Calculations on PtPd₃ in Cmmm, #65 with SCAN yield a density of states within about 0.2 eV of the Fermi level of 1.840 states/eV per atom, a mean Fermi velocity of 2.841 10⁵ m/s and an energy relative to the Pm-3m structure of -1.95 meV/atom. Calculations on Co₂ZrGe₂ in I4/mmm, #139 ((110) biaxial strain, ε = +1.6%) with PBEsol yield a density of states within about 0.2 eV of the Fermi level of 0.629 states/eV per atom, an energy relative to the unstrained cell of 7.844 meV/atom and a mean in-plane stress, positive in tension of 5.387 GPa. With r2SCAN, we obtain for CaYCuGa in F-43m a density of states within about 0.2 eV of the Fermi level of 0.523 states/eV per atom, a mean Fermi velocity of 5.339 10⁵ m/s, a Drude plasma energy (mean over directions) of 4.718 eV and a resistivity times mean free path, ρλ (mean over directions) of 12.96 10⁻¹⁶ Ω m². With r2SCAN+SOC, we obtain for Nb₃Mo₃IrAl in R3, #146 (remark: doubtful: the average over energy may be far from the value at the Fermi level itself, and can even change the other way) a density of states within about 0.2 eV of the Fermi level of 1.049 states/eV per atom.